Ca₂Ge₂Pt (space group C2/m), neutral missing calcium atom (V_Ca) (8-fold site), supercell size: 30 atoms, reference: pure elements
functional: hybrid DFT (HSE06)
remark: doubtful: it includes the strain energy of another functional's geometry
formation energy: 3.11 eV